GaZnAgTe<sub>3</sub> in C222<sub>1</sub> / DFT (r2SCAN) / formation energy -0.4 eV/atom
Nb<sub>5</sub>TiC<sub>4</sub> in C2/m / DFT (r2SCAN) / formation energy -0.7 eV/atom